Simulation summary

| Formula | Space group | Functional | Remark | Energy of mixing from Nb4N5 and Nb4C5 in the I4/m structure [meV/atom] |
|---|---|---|---|---|
| Nb4CN4 | I4/m | DFT (r2SCAN) | doubtful: it includes the strain energy of another functional's geometry | -14.48 |